DFT results

Compound  Space group  Case  Method  Bader charge of Au (at the transition state) [e]  Magnetic moment of Au (at the transition state) [μB]  Relaxation volume (at the transition state) [Å³]  Shortest Au-B distance (at the transition state) [Å]  Shortest Au-Zr distance (at the transition state) [Å]
hexagonal ZrB$_2$ (zirconium boride)  P6/mmm  vacancy-mediated Au diffusion, Zr-site substitutional–vacancy pair, vacancy also on the Zr site  r²SCAN  -0.46  0  4.4  2.30  2.74